{"formula": "FePtPdNi", "sg": "P2/m, monoclinic", "case": "under uniaxial strain of +4.5% in the [100] direction", "xc": "r2SCAN+rVV10", "electronic DOS in a window of about ±0.2 eV centered on the Fermi energy [states/eV per atom]": 0.786, "Fermi-surface average of vF [10⁵ m/s]": 3.708, "spin polarization near EF [%]": -58.43, "highest spin magnetic moment among all atomic sites [μB]": 3.294}
{"formula": "AuCuSn2", "sg": "P-3m1", "xc": "MACE-MPA-0 (machine-learned potential)", "formation enthalpy [eV/atom]": -0.10}
{"formula": "Al6PAs3Sb2", "sg": "Pmm2, orthorhombic", "case": "under uniaxial strain of +2.4% in the [010] direction", "xc": "r2SCAN+rVV10", "calculated energy band gap [eV]": 0.91}
{"formula": "TiBiFe2O6", "sg": "R3, rhombohedral", "case": "(0001) plane strained biaxially by +2%", "xc": "PBEsol", "lattice parameter a [Å]": 5.375, "unit cell dimension c [Å]": 13.71, "density [g/cc]": 6.747, "mean distance to the closest neighbouring atom [Å]": 2.000, "smallest first-neighbour distance of bismuth [Å]": 2.294, "maximum first-shell bond length around bismuth [Å]": 2.456}
{"formula": "SiCO4", "sg": "C2221, orthorhombic", "case": "under uniaxial strain of -1.2% in the [001] direction", "xc": "PBEsol", "directional harmonic mean hole mass ⟨1/mh*⟩⁻¹ [m_e]": 1.905, "ΔE vs. the undeformed cell [meV atom⁻¹]": 0.624, "axial stress under uniaxial loading (tensile positive) [GPa]": -1.192}
{"formula": "Ba2TiTaO6", "sg": "P4/mmm, tetragonal", "xc": "MACE-MPA-0 (machine-learned potential)", "average volume per atom [A^3/atom]": 13.8}
{"formula": "Ti3TaNb4Ru8", "sg": "P4mm, tetragonal", "case": "external pressure of 8 GPa", "xc": "PBE+SOC", "electronic DOS in a window of about ±0.4 eV centered on the Fermi energy [states/eV per atom]": 0.759}
{"formula": "NbWCO", "sg": "Pmma, orthorhombic", "xc": "PBE", "electronic DOS in a window of about ±0.2 eV centered on the Fermi energy [states/eV per atom]": 0.516}